Simulation summary

crystal & space group & case & functional & average distance from each atom to its closest neighbor [Å] & height difference between the highest and lowest nuclei in the film [Å] & min. internuclear distance [Å] \\
\hline
HfZr$_2$CN$_2$ (10$\bar{1}$0) & No. 164 & t$_{film}$ = 5.6 Å & PBEsol & 2.081 & 4.234 & 2.022 \\
In$_2$Al$_3$PAs$_4$ (010) & No. 44 & t$_{film}$ = 4.1 Å & PBEsol & 2.423 & 3.302 & 2.358 \\